Simulation summary

crystal	space group	method	result
Al2ClF5	Cmcm	r²SCAN+rVV10	D_calc 2.41 g cm⁻³; energy relative to competing phases 98 meV per atom; E_coh 5.12 eV per atom
monoclinic K₂AgCuF₆	P2₁/m	DFT-r2SCAN	average volume per atom 14.6 Å³/atom
tetragonal PuSnAsP	P4/nmm	DFT-PBE	net spin moment 1.24 Bohr magnetons per atom
Fe2ZnAl5	Pnnm	DFT-r2SCAN	D_calc 4.18 g cm⁻³; energy relative to competing phases 64 meV per atom; E_coh 3.73 eV per atom; D(E_F) 0.12 per eV per atom